When the gas-phase dissociative ionization e⁻ + NHiPr → (CH3)2CNH + H⁺ + 2 e⁻ (parent molecule: isopropylaminyl radical) is calculated with ωB97M-V//ωB97X-D3(BJ) (remark: not checked against measurements), the Eth (thermochemical, 0 K) is 14.42 eV.
When the gas-phase dissociative electron attachment e⁻ + IrO2(OH) → IrO2⁻ + OH is calculated with CCSD(T)//ωB97X-D3(BJ) (remark: not checked against measurements; some of this molecule's thresholds have a large triples correction), the Eth (thermochemical, 0 K) is -0.02 eV.
When the gas-phase dissociative ionization e⁻ + Co(CO)(NO)(SMe2) → Co(NO)(SMe2)⁺ + CO + 2 e⁻ is calculated with B2GP-PLYP-D3(BJ)//ωB97X-D3(BJ) (remark: not checked against measurements; a ground state's spin is unsure), the Eth (thermochemical, 0 K) is 8.25 eV.
We ran r2SCAN-D4//ωB97X-D3(BJ) on dissociative ionization of gaseous SiCl3(NSi2H6) by electron impact to give SiCl3, rearranged NSi2H6⁺ and 2 outgoing electrons (remark: not checked against measurements) and found that its Eth (thermochemical, 0 K) is 10.58 eV.
When the gas-phase dissociative ionization e⁻ + SiH3(hmds) → SiH2(hmds) + H⁺ + 2 e⁻ (hmds: bis(trimethylsilyl)amido) is calculated with ωB97M-V//ωB97X-D3(BJ) (remark: not checked against measurements), the Eth (thermochemical, 0 K) is 17.34 eV.
When the gas-phase dissociative electron attachment e⁻ + Ir(PMe3) → Ir⁻ + PMe3 is calculated with PBE0-D3(BJ)//ωB97X-D3(BJ) (remark: not checked against measurements), the Eth (thermochemical, 0 K) is 1.32 eV.
When e + CHFClBr → F + CHClBr+ + 2e (dissociative ionization, gas phase) is calculated with PBE0-D3(BJ)//ωB97X-D3(BJ), the Eth (thermochemical, 0 K) is 12.69 eV.
When the gas-phase ion-pair formation e⁻ + ZrCl3(OMe) → ZrCl3⁻ + OCH3⁺ (rearranged) + e⁻ is calculated with ωB97M-V//ωB97X-D3(BJ) (remark: not checked against measurements; a ground state's spin is unsure), the Eth (thermochemical, 0 K) is 10.69 eV.
We ran r2SCAN-D4//ωB97X-D3(BJ) on the gas-phase dissociative electron attachment e⁻ + Ti(OEt)4 → Ti(OEt)3 + OEt⁻ (remark: not checked against measurements) and found that its Eth (thermochemical, 0 K) is 2.56 eV.
When the gas-phase ion-pair formation e⁻ + SbCl2(SMe) → SbCl(SMe)⁺ + Cl⁻ + e⁻ is calculated with PBE0-D3(BJ)//ωB97X-D3(BJ) (remark: not checked against measurements), the Eth (thermochemical, 0 K) is 7.32 eV.
When e + TaH2Cl → H + TaHCl+ + 2e (dissociative ionization, gas phase) is calculated with ωB97M-V//ωB97X-D3(BJ) (remark: not checked against measurements), the Eth (thermochemical, 0 K) is 10.71 eV.
When the gas-phase dissociative ionization e⁻ + BH(OEt) → BH + OEt⁺ (rearranged) + 2 e⁻ is calculated with PBE0-D3(BJ)//ωB97X-D3(BJ) (remark: not checked against measurements), the Eth (thermochemical, 0 K) is 11.66 eV.